Simulation summary

| crystal | symmetry | case | method | remark | ²⁷Al isotropic hyperfine coupling constant [MHz] | axial part b of the aluminum-27 hyperfine interaction (A∥ = A_iso + 2b) [MHz] |
|---|---|---|---|---|---|---|
| α-Al2O3 | R-3c | C on Al's site next to a vacancy of O, charge 0, spin 1/2, about C1 symmetry, nucleus: Al with 6 O at 1.82 to 2.01 Å, 2.9 Å from the atom with the most spin | PBEsol on HSE06 geometries | this charge is never the stable one; the isotropic part lacks core polarization | 17.8 | 1.76 |
| wurtzite AlN | P63mc | Si on N's site, charge +2, spin 3/2, about C3v symmetry, nucleus: Al with 4 N at 1.86 to 2.11 Å, 1 Si at 2.42 Å and 3 Al at 2.61 Å, 2.42 Å from the atom with the most spin | DD-PBE0 on HSE06 geometries | the isotropic part lacks core polarization | -14.7 | 3.05 |